Simulation summary

Q: What does rSCAN give for SrCa5P3At3 (Cm) (at 6 GPa)?
A: The volume is 27.8 Å³ per atom.

Task: estimate the r2SCAN result for AuCoCu (P3m1, trigonal) (+2% isotropic strain within the (11-20) plane).
Answer: density of states within about 0.2 eV of the Fermi level 0.660 states/eV per atom, mean Fermi velocity 4.467 10⁵ m/s, spin polarisation near the Fermi level -59.06 %, largest spin moment on one atom 2.074 μB, energy relative to the unstrained cell 7.842 meV/atom and mean in-plane stress, positive in tension 4.587 GPa

Q: What does HSE06 give for AgCuInS4Tl (I-4, tetragonal)?
A: The electron effective mass is 0.10 electron masses.

Task: estimate the PET-MAD-S 1.6 (machine-learned potential) result for AlInPSb (P2221, orthorhombic).
Answer: formation energy -0.32 eV per atom

Task: estimate the rVV10 result for Cd3GeI8 (R-3m, rhombohedral).
Answer: formation energy -0.86 eV per atom

Q: What does BLYP give for TiRh7 (Fm-3m)?
A: The volume is 14.9 Å³ per atom.

Q: What does HISS give for AgAuSr (P-1, triclinic)?
A: The volume is 25.7 Å³ per atom.

Task: estimate the LDA result for Mg2SnTe3 (Immm).
Answer: formation energy -0.63 eV per atom

Q: What does optB86b-vdW give for B2NbTi (Pm, monoclinic) (remark: doubtful: it includes the strain energy of another functional's geometry)?
A: The energy of mixing from NbB and TiB in the Cmcm structure is -10.92 meV/atom.

Task: estimate the r2SCAN result for Ag6CuIn4Ni (Cm, monoclinic).
Answer: bulk modulus 90 GPa

Task: estimate the PBEsol result for GeSi6Sn (Pmm2, orthorhombic) (remark: without LO-TO splitting).
Answer: highest zone-center phonon 476 cm⁻¹

Q: What does rVV10 give for TiSn3Te7S (Pm)?
A: The volume is 31.9 Å³ per atom.

Task: estimate the GW (G₀W₀@HSE06) result for Sc2Te2Se (Cc) (+4.5% shear strain between [010] and [001]).
Answer: theoretical band gap 1.53 eV

Q: What does TM give for SrYNO (P4/mmm) (remark: doubtful)?
A: The electron effective mass is 0.24 electron masses.

Q: What does PET-OMat-S (machine-learned potential) give for MnO6SeSr2 (I4/m, tetragonal) (keeping the Sr2MnTeO6 lattice)?
A: The lowest optical phonon at the zone centre (negative if imaginary) is -45.46 cm⁻¹.

Q: What does LDA give for Bi2HgSn (I-42d, tetragonal)?
A: The density of states within about 0.2 eV of the Fermi level is 0.189 states/eV per atom.

Task: estimate the PET-OMAD-S (machine-learned potential) result for W4Rh (I4/m).
Answer: lowest optical phonon at the zone centre (negative if imaginary) 118.7 cm⁻¹

Task: estimate the HSE06 result for Au4HfMgZn2 (P4/mmm, tetragonal).
Answer: density of states within about 0.2 eV of the Fermi level 0.301 states/eV per atom

Q: What does PBEsol give for O4SnW (Pnna, orthorhombic) (+1.5% isotropic strain within the (001) plane) (remark: doubtful: two programs disagree under PBEsol)?
A: The theoretical smallest direct gap is 1.281 eV.
Experimentally, unstrained O4SnW (β, P213) has a band gap of 2.7 eV (approximate).

Q: What does PET-MAD-S 1.6 (machine-learned potential) give for As2BaPd (Cmcm, orthorhombic)?
A: The formation energy is -0.94 eV per atom.

Q: What does SevenNet-l3i5 (machine-learned potential) give for Cu3AsTe2Se2 (C2) (remark: without LO-TO splitting)?
A: The highest zone-center phonon is 196 cm⁻¹.

Task: estimate the r2SCAN+SOC result for BiRhSe (P213, cubic).
Answer: formation energy -0.44 eV per atom

Task: estimate the PET-OMat-S (machine-learned potential) result for half-Heusler NaSbZn (F-43m, cubic).
Answer: lowest optical phonon at the zone centre (negative if imaginary) 138.2 cm⁻¹

Task: estimate the r2SCAN result for Ba2Cu3Ga (Pmm2, orthorhombic) (remark: without LO-TO splitting).
Answer: highest zone-center phonon 175 cm⁻¹